a-InGaZnO₄, Ga atom (bonded to 4 O; 3.96 Å from the defect) at interstitial H (charge +1; as a hydroxyl; nearest metals In at 2.4 Å, Zn at 2.5 Å, Zn at 2.6 Å, In at 2.6 Å and Ga at 2.7 Å) by r²SCAN (remark: not checked against measurements; a learned potential made the glass; without the cell's charged background, about 0.2 eV higher per unit of positive charge; with the core hole its sign may differ) → initial-state Ga 1s binding energy relative to the average for gallium in the defect-free film -0.08 eV, initial-state gallium 1s core-electron binding energy minus that of the same atom without the defect 0.06 eV
amorphous In-Ga-Zn oxide (In:Ga:Zn = 1:3:2), Ga atom (with a share of the trapped electrons; neighbours O at 1.83, 1.90 and 1.99 Å; nearest metal In at 2.57 Å; 2.92 Å from the defect) at interstitial H (charge -1; as a hydroxyl; nearest metals Zn at 2.4 Å, Zn at 2.5 Å, Zn at 2.8 Å, In at 2.9 Å and Ga at 2.9 Å) by r²SCAN (remark: not checked against measurements; a learned potential made the glass; metals trap two of the electrons, and in HSE06 such forms are almost never as stable as charge +1; without the cell's charged background, about 0.2 eV higher per unit of positive charge; with the core hole its sign may differ) → initial-state Ga 1s binding energy relative to the average for gallium in the defect-free film -0.03 eV, initial-state gallium 1s core-electron binding energy minus that of the same atom without the defect -0.12 eV
a-Ga₂O₃, Ga atom (bonded to 4 O; 1.57 Å from the defect) at an O vacancy holding one H (charge -1; as H on metal; the missing O was bonded to 3 Ga; nearest metals Ga at 1.3 Å, Ga at 1.6 Å, Ga at 2.6 Å, Ga at 3.5 Å and Ga at 3.5 Å) by r²SCAN (remark: not checked against measurements; a learned potential made the glass; metals trap two of the electrons, and in HSE06 such forms are almost never as stable as charge +1; without the cell's charged background, about 0.2 eV higher per unit of positive charge; with the core hole its sign may differ) → initial-state Ga 1s binding energy relative to the average for gallium in the defect-free film -0.17 eV, initial-state gallium 1s core-electron binding energy minus that of the same atom without the defect -0.01 eV
amorphous In-Ga-Zn oxide (In:Ga:Zn = 1:2:1), Ga atom (bonded to 4 O; 3.45 Å from the defect) at an O vacancy (charge +2; the missing O was bonded to 1 In and 2 Ga; nearest metals Ga at 2.1 Å, In at 2.4 Å, Ga at 2.5 Å, Ga at 3.2 Å and Ga at 3.4 Å) by r²SCAN (remark: not checked against measurements; a learned potential made the glass; without the cell's charged background, about 0.2 eV higher per unit of positive charge; with the core hole its sign may differ) → initial-state Ga 1s binding energy relative to the average for gallium in the defect-free film -0.05 eV, initial-state gallium 1s core-electron binding energy minus that of the same atom without the defect 0.07 eV